Co2Mg9Ca in P6/mmm, #191, -0.8% axial strain in the [1-100] direction; PBEsol; density of states within about 0.4 eV of the Fermi level: 0.707 states/eV per atom; energy relative to the unstrained cell: 0.156 meV/atom; uniaxial stress, positive in tension: -0.272 GPa